Simulation summary

When a nearest-neighbor La(Al)–V(O) pair in alpha-Al2O3 (charge state 0) is calculated with DFT-r2SCAN (remark: the vacancy's electrons may be shared out unevenly), the net atomic charge from Bader analysis for one Al atom 2.3 Å from the center of the defect is 1.54 e, the net atomic charge from Bader analysis for one Al atom 2.4 Å from the center of the defect is 2.44 e, the net atomic charge from Bader analysis for one O atom 2.4 Å from the center of the defect is -1.62 e, the net atomic charge from Bader analysis for one Al atom 2.5 Å from the center of the defect is 2.37 e, the net atomic charge from Bader analysis for one O atom 2.5 Å from the center of the defect is -1.62 e and the mean Bader charge on the 2 O atoms in the lower-valued of 2 groups at 2.6 Å from the defect centre is -1.67 e.

We ran DFT-r2SCAN on an In atom (bonded to 6 O; 3.58 Å from the defect) at an O vacancy holding one H (charge +1; as H on metal; the missing O was bonded to 2 In and 1 Ga; nearest metals In at 2.0 Å, Ga at 2.0 Å, In at 2.1 Å, Ga at 3.0 Å and In at 3.5 Å) in InGaZnO4 in a low-density amorphous state at 5.24 g/cm³ (remark: not checked against measurements; a learned potential made the glass; without the cell's charged background, about 0.2 eV higher per unit of positive charge; with the core hole its sign may differ) and found that its initial-state In 1s core-level shift (CLS) from the mean In binding energy in the defect-free film is 0.12 eV and its initial-state chemical shift of the In 1s XPS binding energy from the same atom's defect-free value is 0.09 eV.

We ran HSE06 (partly with r2SCAN force constants) + T-matrix and Boltzmann transport on the Sc(C) defect in diamond (C) (+1 charge state, 1 × 10²⁰ defects per cm³, at 300 K within the relaxation time approximation, excluding scattering by free carriers) (remark: the same calculation in r2SCAN missed its lab check on dopants that give free carriers; rough, as its electronic state depends on the k-points) and found that its phonon frequency at 50% cumulative lattice thermal conductivity is 5.4 THz and its cutoff phonon mean free path for 50% accumulation of κ_lat is 980 nm.

When the isolated neutral Li–Fe diatomic system (lowest state found, referenced to the free atoms) is calculated with scalar-relativistic LDA (remark: not checked against measurements), the interatomic potential at 0.07 Å is 9735.5 eV, the interatomic potential at 0.1 Å is 5730.2 eV, the interatomic potential at 0.125 Å is 4023.3 eV, the interatomic potential at 0.15 Å is 2964.4 eV, the interatomic potential at 0.2 Å is 1740.5 eV and the interatomic potential at 0.25 Å is 1082.6 eV.

When As on Ga's site in α-Ga2O3 in R-3c (neutral, 1e20 defects/cm³, 300 K, relaxation-time approximation) is calculated with PBEsol (partly with r2SCAN force constants) + T-matrix and Boltzmann transport (remark: the same calculation in r2SCAN missed its lab check; may not be converged in the phonon mesh), the phonon frequency at 50% cumulative lattice thermal conductivity is 2.4 THz and the cutoff phonon mean free path for 50% accumulation of κ_lat is 62 nm.

We ran PBEsol ΔSCF on r2SCAN+rVV10 geometries on a Cl atom (bonded to Si of the surface) of reacted SiMeCl3 (split into CH3Cl2Si (on Si) and Cl (on Si)) on clean Si(100)-p(2×2) with buckled dimers (0.85 nm⁻² coverage) (remark: not checked against measurements; other products may be lower) and found that its core-level Cl 2p3/2 binding-energy shift (relative to Cl bonded to Si in gaseous SiMeCl3) is -2.24 eV.

When the etch step F2(g) → F (on a further H) + F (on a further N), with the surface's N-H parted, which frees HF (the first reaction of F2 near the Si-N back bond of (*N)SiF3; once the site has reacted with 2 HF) on amorphous Si3N4 with 4.3 F and 4.3 NH per nm² (at a site with one Si that starts bonded to F at 1.57, F at 1.58, F at 1.58 and N at 1.67 Å, 1.16 nm² cell) is calculated with r2SCAN+rVV10 (remark: one patch of a glass that a learned potential made; one site of one small amorphous model; the surface is metastable, as it has a lower form), the E_HOMO (slab, before reaction, vs. vacuum) is -6.19 eV and the LUMO level of the slab before the etch step (E_vac = 0) is -1.97 eV.

We ran r2SCAN-D4/SMD//B3LYP-D4 on the aqueous cleavage of the Si-C bond of Si(OH)3-CH2SiH3 (a cluster model of SiC or SiCO) by HF (2 further explicit waters, etchant at 1 mol/L, dissociative path) (remark: this method missed its lab check; the change with temperature is unreliable) and found that its log10 of the per-bond transition state theory rate in s⁻¹ at 80 °C in 1 M etchant is -9.2.